Simulation summary

Task: estimate the r2SCAN molecular dynamics result for the S knock-on in WS$_{2}$ (2H stacking, CN = 3 (W), N = 150 atoms, T = 0 K, lattice from r2SCAN+rVV10, recoil tilted ~3° from [000$\bar{1}$], 128° from the vector to a bonded atom, impact parameter b = 0.2 Å for the W 4.7 Å downrange, E$_{PKA}$ = 9.09 eV, single run).
Answer: recoil atom displacement after 445.59 fs 1.99 Å and recoil atom displacement after 663.22 fs 1.97 Å

Q: What does r2SCAN molecular dynamics give for a recoiling Mo atom in MoS2 (2H polytype, bonded to 6 S, 150-atom cell at 0 K, at r2SCAN+rVV10's lattice, kicked about 3° off [0001], 48° from pointing at a bonded neighbour, on a line that passes 0.2 Å from the S atom 4.7 Å ahead, one trajectory after a recoil of 15.7 eV)?
A: The recoil atom displacement after 70.31 fs is 2.17 Å, the recoil atom displacement after 101.7 fs is 2.73 Å, the recoil atom displacement after 152.68 fs is 2.82 Å, the recoil atom displacement after 226.99 fs is 2.27 Å and the recoil atom displacement after 343.77 fs is 2.30 Å.

Task: estimate the r2SCAN molecular dynamics result for the Al knock-on in AlSb (F$\bar{4}$3m, No. 216) (single 24.8 eV recoil event, 4 Sb nearest neighbours, 144-atom supercell at 0 K, initial velocity ~3° from [$\bar{1}$$\bar{1}$$\bar{1}$] and 68° from the vector to one of those neighbours, aimed to miss the Sb atom 4.6 Å ahead by 2.3 Å).
Answer: recoil atom displacement after 3.39 fs 0.45 Å, recoil atom displacement after 5.1 fs 0.67 Å, recoil atom displacement after 7.7 fs 1.01 Å, recoil atom displacement after 11.21 fs 1.46 Å, recoil atom displacement after 16.56 fs 2.13 Å and recoil atom displacement after 23.91 fs 3.03 Å

Q: What does r2SCAN molecular dynamics give for the P knock-on in InP (F$\bar{4}$3m, No. 216) (one 10.9 eV recoil event along [0.75 0.4 1] in a 144-atom cell at 0 K, 4-fold coordinated by In, launched 54° from the vector to a bonded neighbour, initial line of flight passing 1.4 Å from the P atom 3.9 Å ahead) (remark: may be off, as a trajectory didn't conserve energy well)?
A: The recoil atom displacement after 435.84 fs is 4.49 Å, the recoil atom displacement after 654.97 fs is 4.49 Å, the recoil atom displacement after 978.46 fs is 4.12 Å and the recoil atom displacement after 1465.35 fs is 3.86 Å.

Q: What does r2SCAN molecular dynamics give for the B knock-on in BN (F$\bar{4}$3m, No. 216) (single 61.6 eV recoil event, 4 N nearest neighbours, 184-atom supercell at 0 K, initial velocity ~3° from [$\bar{1}$$\bar{1}$$\bar{1}$] and 68° from the vector to one of those neighbours, aimed to miss the N atom 4.7 Å ahead by 0.2 Å)?
A: The recoil atom displacement after 2.04 fs is 0.67 Å, the recoil atom displacement after 3.07 fs is 0.99 Å, the recoil atom displacement after 4.5 fs is 1.43 Å, the recoil atom displacement after 6.78 fs is 2.07 Å, the recoil atom displacement after 10.09 fs is 2.95 Å and the recoil atom displacement after 15 fs is 3.94 Å.